Simulation summary

| crystal | system | functional | remark | passivation reaction energy (negative if exothermic) exchanging atoms with grey As and Ge (Fermi level at mid-gap of Ge) [eV] |
|---|---|---|---|---|
| Ge dangling bond backed by two Ge and one O, with the dangling-bond Ge swapped for As, near the GeO2 interface on Ge(001) | 0.8 Å from interface 1 on the Ge side | HSE06 | one site in one model; not checked against measurements | -0.41 |